Computed values

VPd3 on diamond(110) / r2SCAN with HSE06 band edges (remark: this method failed its lab check) / φ_Bn 4.08 eV / φ_Bp 1.22 eV
monolayer PtSe2 on Cu(111) / r2SCAN+rVV10 with HSE06 band edges (remark: this method failed a lab check: a barrier's change between two contacts, against spectra) / φ_Bn 0.908 eV / φ_Bp 0.833 eV
Rh3Se8 on an AlAs(001) substrate / r2SCAN with HSE06 band edges (remark: this method failed its lab check) / φ_Bn 1.00 eV / φ_Bp 0.99 eV
Ti3Pd5 on AlGaSb2(001) / r2SCAN with HSE06 band edges (remark: this method failed its lab check) / φ_Bn 0.53 eV / φ_Bp 0.32 eV
ZrN(100)/Bi2TeO6(010) / r2SCAN+rVV10 with HSE06 band edges (remark: this method failed a lab check: a barrier's change between two metals on one substrate) / φ_Bn 1.11 eV / φ_Bp 1.86 eV
CuS2 on GaN(10-10) / r2SCAN with HSE06 band edges (remark: this method failed its lab check) / φ_Bn 1.13 eV / φ_Bp 2.02 eV
TiSi(101)/Si(001) interface with Ge substituted for Si, 1.69×10¹⁴ per cm² / DFT-HSE06 (remark: an idealized interface; the same calculation in r2SCAN failed its lab check) / electron Schottky barrier height 0.58 eV / p-type Schottky barrier height 0.58 eV
Y3Si5(0001)/Si(111) interface with Ga substituted for Si, 1.3×10¹⁴ per cm² / DFT-HSE06 (remark: a nearly equal site gives another shift; an idealized interface; the same calculation in r2SCAN failed its lab check) / electron Schottky barrier height 0.46 eV / p-type Schottky barrier height 0.69 eV
IrO2 on AlSb(110) / r2SCAN with HSE06 band edges (remark: this method failed a lab check: a barrier's change between two contacts on one III–V crystal; this method failed a lab check: a barrier's change between two nitrides or other such compounds on Si or Ge) / φ_Bn 1.50 eV / φ_Bp 0.07 eV
NdPt2(111)/MgSiN2(010) / r2SCAN+rVV10 with HSE06 band edges (remark: this method failed a lab check: a barrier's change between two metals on one substrate; 4f levels left out) / φ_Bn 2.74 eV / φ_Bp 2.85 eV
CaSn3 on an InP(100) substrate / r2SCAN with HSE06 band edges (remark: this method failed its lab check) / φ_Bn 0.15 eV / φ_Bp 1.19 eV
TaAs2(100)/La2O2S(0001) / r2SCAN+rVV10 with HSE06 band edges (remark: this method failed a lab check: a barrier's change between two metals on one substrate) / φ_Bn 1.48 eV / φ_Bp 2.60 eV